m-hafnium(IV) oxide, Ca–Nb defect pair (Ca_{Hf}–Nb_{Hf}), charge -2, spin 1/2, about C1 symmetry, nucleus: O with 1 Nb at 2.03 Å and 2 Hf at 2.06 to 2.11 Å, 2.03 Å from the atom with the most spin / DD-PBE0 on HSE06 geometries / a_iso(¹⁷O) 3.07 MHz / anisotropic ¹⁷O hyperfine coupling constant b (A∥ = a + 2b) -3.77 MHz / integrated spin magnetization in the atom's Voronoi volume 0.035 electrons
α-aluminum(III) oxide, Y–Y defect pair (Y_{Al}–Y_{Al}), charge +1, spin 1/2, about C1 symmetry, nucleus: O with 3 Al at 1.88 to 2.01 Å and 1 Y at 2.51 Å, with the most spin / HSE06 / a_iso(¹⁷O) -48.2 MHz / anisotropic ¹⁷O hyperfine coupling constant b (A∥ = a + 2b) -96.5 MHz / ¹⁷O quadrupole coupling constant -9.95 MHz / asymmetry parameter of the electric-field-gradient (EFG) tensor 0.30 / integrated spin magnetization in the atom's Voronoi volume 0.599 electrons / PAW-sphere s spin population of the atom 0.010 electrons